Calculated properties

| Formula | Symmetry | System | Theory | Remark | Result |
|---|---|---|---|---|---|
| α-oxygen | - | external pressure of 3 GPa | HSE06+D3 | - | frequency of the lowest Γ-point optical mode (negative values denote imaginary frequencies) 43.16 cm^-1 |
| MgSe4Tl2 | P-42m | - | r²SCAN-L | - | conduction-band effective mass 0.09 mₑ |
| Mn2NiPt9 | P-3m1 | - | DFT (r2SCAN) | - | mean atomic volume 15 Å³ per atom |
| MgAsSe2Br | C2/m | - | DFT-PBEsol | doubtful | relative permittivity ε_r (electronic contribution, averaged over directions) 9.151; direction-averaged lattice contribution to the thermal conductivity at 300 K 1.626 W/(m K); lattice thermal conductivity (κ_xx + κ_yy + κ_zz)/3 at 300 K with one isotope per element 1.639 W/(m K); orientationally averaged refractive index in the long-wavelength limit 3.025 |
| S3Se2Sn3Te | P3m1 | - | vdW-DF3-opt2 | - | ΔH_f -0.4 eV per atom |
| AlGa2Ni2 | P-3m1 | biaxially strained by +0.5% in the (0001) plane | DFT (r2SCAN) | - | out-of-plane strain ε_⊥ for the (0001) orientation -0.192 % |
| ZrNbW | Imma | - | BEEF-vdW | - | mean atomic volume 19 Å³ per atom |
| TaNb2S6H3 | Cm | - | SCAN+rVV10 | - | computed minimum direct energy gap 2.109 eV |
| Al5Cu3 | Amm2 | - | MACE-MPA-0 (machine-learned potential) | - | ΔH_f -0.1 eV per atom |
| Ni3ZnC | Pm-3m | +0.8% biaxial strain in the (001) plane | optB88-vdW | - | DOS near E_F (about ±0.2 eV) 0.962 states/eV per atom; strain-induced change in total energy 1.599 meV atom⁻¹; direction-averaged in-plane stress σ_ip (positive for tension) 2.924 GPa |
| AgCaMgY | F-43m | - | PET-OMat-S (machine-learned potential) | - | mean atomic volume 26 Å³ per atom |
| Mg5SeZn | P4/mmm | - | SevenNet-l3i5 (machine-learned potential) | - | ΔH_f -0.2 eV per atom |
| Al2Mg6Sr | P4/mmm | - | revTPSS | - | DOS near E_F (about ±0.2 eV) 0.407 states/eV per atom |
| LiSn2Br5 | P-1 | on the lattice of LiSn2Cl5 | hybrid DFT (HSE06) | - | computed minimum direct energy gap 3.080 eV |
| BrClS2Sn3 | Cm | - | DFT-PBEsol | doubtful | relative permittivity ε_r (electronic contribution, averaged over directions) 9.462; orientationally averaged refractive index in the long-wavelength limit 3.076 |
| InGaB2N4 | I-42m | +0.8% biaxial strain in the (110) plane | DFT (r2SCAN) | - | a-axis length 4.096 Å; length of lattice vector c 8.905 Å; crystallographic density D_x 5.830 g/cm³; average nearest-neighbor distance ⟨d_NN⟩ 1.754 Å; smallest first-neighbour distance of gallium 1.946 Å; largest Ga–ligand distance in the first coordination shell 1.953 Å |